First-principles data

crystal; case; functional; result
polar orthorhombic (Pca21) Hf0.5Zr0.5O2 with Ca on 6.25% of the cation sites and compensating vacancies on 3.12% of the O sites; (111) film at 0% biaxial strain, one quasi-random Hf15Zr15Ca2O62 cell; r2SCAN+rVV10; "mean q_B(Ca) 1.58 e; mean q_B(Hf) 2.72 e; mean q_B(Zr) 2.68 e; mean q_B(O) -1.36 e"
antipolar orthorhombic (Pbca) HfO2 with Ca on 3.12% of the cation sites and compensating vacancies on 1.56% of the O sites; clamped to the polar phase's (001) plane at -2% biaxial strain, in its own lowest orientation, one quasi-random Hf31CaO63 cell; r2SCAN+rVV10; "mean q_B(Ca) 1.58 e; mean q_B(Hf) 2.73 e; mean q_B(O) -1.37 e"
polar orthorhombic (Pca21) ZrO2 with Ca on 3.12% of the cation sites and compensating vacancies on 1.56% of the O sites; (111) film, equibiaxial strain -3%, one SQS realization, cell contents Zr31CaO63; r2SCAN+rVV10; "mean q_B(Ca) 1.57 e; mean q_B(Zr) 2.68 e; mean q_B(O) -1.34 e"
antipolar o-Hf0.5Zr0.5O2 (Pbca) with 3.12% Ca cation substitution compensated by 1.56% vacancies on the O sublattice; on a (111) polar-phase template at +2% epitaxial strain, in its own energetically favored orientation, one Zr16Hf15CaO63 quasirandom configuration; r2SCAN+rVV10; "mean q_B(Ca) 1.59 e; mean q_B(Hf) 2.73 e; mean q_B(Zr) 2.69 e; mean q_B(O) -1.36 e"